| Compound | Case | Method | Minimum bond distance r_min(Ru–Ru) [Å] | Longest Ru-Ru bond distance [Å] | Substrate–adsorbate bond distance d(Ru–O) [Å] |
|---|---|---|---|---|---|
| Ru(0001) slab with an ordered (2×2) overlayer of O adatoms in threefold hcp positions (¼ monolayer) | surface Ru atom (bonded to 9 Ru, and to O of the adsorbate; 1.2 Å below the adsorbate-free surface's top heavy atom) beside intact adsorbed acetylacetone (enol), coverage 0.99 per nm² | r²SCAN+rVV10 | 2.59 | 2.72 | 2.17 |